Task: estimate the rev-vdW-DF2 result for an ordered monolayer of the alkyne C6H10 (R-C≡CH → RCC* + ½ H2, R = butyl) on Co(0001) (clean surface) (grafting density 5.44 molecules/nm², 2 per simulation cell) (remark: not checked against measurements; uncertain by about 0.2 μB).
Answer: change in spin moment of the ferromagnetic slab upon adsorption -1.7 μB per molecule